At the rev-vdW-DF2//r2SCAN+rVV10 level, the reaction O-H* + Si(nPr)Cl3 → O-Si(nPr)Cl2* + HCl (first ligand exchange) on hydroxylated (0001) surface of α-Al2O3 with a bridging OH density of 15.3 nm⁻² (A = 1.37 nm² per surface cell) (remark: not checked against measurements) shows an E_ads before reaction (negative = bound) of -0.62 eV, an energy of the separated products relative to the separated reactants of -0.16 eV, a ΔE_rxn from the separated reactants to the separated products, at the most favourable site found of -0.38 eV, a reaction energy from separated reactants to adsorbed products, before desorption of -0.62 eV and a desorption energy of the gaseous product of 0.46 eV.
At the r2SCAN ΔSCF on r2SCAN+rVV10 geometries level, a surface Mo atom (bonded to 10 Mo, and to 2 C and Ru of the adsorbate; level with the adsorbate-free surface's top heavy atom) beside reacted tricarbonyl(2,3-dimethylbutadiene)ruthenium (split into C8H10O2Ru (on Mo) and CO (on Mo)) on Mo(110) (clean surface) (areal coverage of 0.89 per square nanometer) (remark: its lab check passed, but had no case like this; other products may be lower) shows a BE(Mo 3d5/2) relative to the Fermi edge with single-line experimental calibration of 227.78 eV, a ΔBE(Mo 3d5/2) vs. the substrate peak of -0.11 eV, an initial-state contribution to the substrate-referenced molybdenum 3d5/2 binding-energy shift of -0.11 eV and a relaxation contribution to the Mo 3d5/2 chemical shift with respect to the substrate peak of 0.00 eV.
At the r2SCAN+rVV10 level, hydroxylated β-Ga2O3(010) (initially 5.8 terminal and 5.8 bridging OH/nm²) with 5.8 OH/nm² replaced by Br (surface area of 1.37 nm² per cell) shows an initial mean Bader charge of surface Ga later bonded to 1 added Br of 1.97 e, a mean atoms-in-molecules (AIM) Bader charge after the modification for surface Ga having 1 added Br in its coordination shell of 1.85 e, a dbb(Ga–O), mean over intact back bonds, before modification, surface Ga bonded to 1 added Br of 1.898 Å and a mean bond distance from surface Ga carrying 1 added Br to its back-bonded O neighbours, intact bonds, after modification of 1.888 Å.
According to r2SCAN on r2SCAN+rVV10 geometries, a surface Al atom (bonded to 8 Ni and 5 Al, and to N of the adsorbate; 2.0 Å below the adsorbate-free surface's top heavy atom) beside reacted NF3 (split into N (on Al and Ni) and 3 × F (on Al)) on bare NiAl(110) (coverage 1.08 per nm²) (remark: other products may be lower) has an Al Bader charge (ground state) of 1.92 e and an atoms-in-molecules (AIM) charge on Al with the core vacancy present and its charge counted of 0.51 e.
At the r2SCAN+rVV10 level, one Cu atom on free-standing monolayer 1H-MoS2 with one S vacancy in the upper face, at 4% biaxial tension (remark: this method missed its lab check) shows a binding energy at the most stable site, relative to the free atom (positive = bound) of 3.65 eV, a relative energy of the deepest site (zero: Cu atom in its bulk) of 0.49 eV and a ΔE at the most stable site, relative to an adatom on the defect-free sheet of -1.39 eV.
At the HSE06 on r2SCAN geometries level, a Zn atom (bonded to 4 O; 3.43 Å from the defect) at an O vacancy holding two H (charge +2; as one H on metal and a hydroxyl; the missing O was bonded to 2 In, 1 Ga and 1 Zn; nearest metals Ga at 1.7 Å, In at 2.2 Å, Zn at 2.6 Å, In at 2.7 Å and Ga at 3.7 Å) in a-InGaZnO (In:Ga:Zn = 1:3:2) (remark: such values missed their lab check; a learned potential made the glass) shows a ⁶⁷Zn quadrupole coupling constant (C_Q) of 32.8 MHz.
At the PBEsol (partly with r2SCAN force constants) + T-matrix level, Zn_Si in zinc-blende GeSi (ordered structure, -2 charge state) (remark: not checked against measurements; the real, disordered material conducts heat much less well) shows a phonon-scattering resonance frequency f_res of 2.0 THz.
At the HSE06 level, a single N2 molecule in an interstitial position in amorphous 1:3 In-Zn oxide (at a site beside a void where it rests at charge 0 as an N2 molecule, with N bonded to Zn at 2.23 Å, and N bonded to Zn at 2.38 Å, Fermi level at the conduction band minimum, against N2 gas) (remark: a learned potential made the glass; not checked against measurements; without dispersion; one site in one model) shows a defect formation energy, q = 0 of 2.86 eV.
At the HSE06 on r2SCAN geometries level, a Ga atom (bonded to 4 O; 2.85 Å from the defect) at an O vacancy (charge +2; the missing O was bonded to 1 In and 2 Ga; nearest metals Ga at 1.8 Å, In at 2.3 Å, Ga at 2.7 Å, Ga at 2.8 Å and In at 3.2 Å) in amorphous indium gallium oxide with an atomic In:Ga ratio of 1:1 (remark: such values missed their lab check; a learned potential made the glass; includes a lasting rearrangement of the glass) shows a ⁷¹Ga NMR quadrupolar coupling parameter C_Q of -16.6 MHz.
At the r2SCAN + SOC level, Li2Pd3B (P4332) (r2SCAN structure) shows a product of bulk resistivity and electron mean free path, ρ₀λ, for constant mean free path of 23.3 ×10⁻¹⁶ Ω m².
According to TASK, an H interstitial near the Al2O3/GaN(0001) interface (GaN side of interface 2, 0.8 Å in, N face (000-1) against Al2O3, bonds to 1 N when q = +1, to 3 Al when q = -1) (remark: one site in one model; shallow levels aren't counted; its depth differs with its charge) has a stable defect charge at EF − EV = 0, with EV that of GaN of 1 e and a charge state with the lowest formation energy for EF at the CBM of GaN of -1 e.
At the PBE0-D3(BJ) level, gaseous YCl2(OiPr) shows an Y-L bond length (L bound through Cl) of 2.467 Å, an Y-L bond length (L bound through O) of 1.967 Å, an IAO net atomic charge on the central yttrium atom of 1.35 e and a Bader partial charge on the Y centre of 2.18 e.
At the rev-vdW-DF2 level, SiH2I2 on the mixed cobalt/silicon-terminated CoSi (100) surface (remark: an adsorbate has partly split; some starts fell apart, so it may be short-lived) shows a longest silicon-hydrogen bond length in the adsorbate of 1.90 Å.
At the r2SCAN-D4/SMD//B3LYP-D4 level, the aqueous cleavage of the Al-O bond of Al(OH)2(H2O)-OAl(OH)2(H2O) (a cluster model of Al2O3) by water (helped by NH3) (3 further explicit waters, etchant at 1 mol/L, hydrolysis) (remark: this method missed its lab check; includes the metal's uptake of water; the metal may hold too few waters; forms with a further bridge, which can be much lower, were left out) shows a G_rel of the reactant complex (RC) at 25 °C, with the infinitely separated reactants set to zero of -45.7 kJ/mol, a ΔGTS relative to the free reactants for Al–O bond scission at 25 °C of -7.3 kJ/mol and a Gibbs free energy change from the separated reactants to the product complex at 25 °C of -30.0 kJ/mol.
At the RPBE//rev-vdW-DF2 level, AlH(CH3)F* → AlHF* + CH3* on Al-terminated RuAl(100) shows an ETS − EIS, with the adsorbed reactant as initial state of 1.39 eV and a saddle-point energy with respect to the gaseous reactant of -0.38 eV.
According to ωB97M-V//r2SCAN+rVV10, AlCl3 adsorbed on bare α-MoO3(010) (coverage 0.77 per nm², intact) (remark: not checked against measurements; counts from the monomer, though the vapour can be largely dimers) has an adsorption energy, negative when adsorption is favourable of -1.02 eV.